DFT results

Q: What does r2SCAN give for CuNb₂O₆ (C2/m, No. 12) (remark: not the ground state)?
A: The theoretical band gap is 1.10 eV.
In experiments on CuNb2O6 (phase not stated), the band gap is 1.9 eV (powder, p-type, solution combustion synthesis, calcined at 600 C).

Task: estimate the HSE06+D3(BJ) result for SiS (Imma, No. 74).
Answer: theoretical smallest direct gap 0.975 eV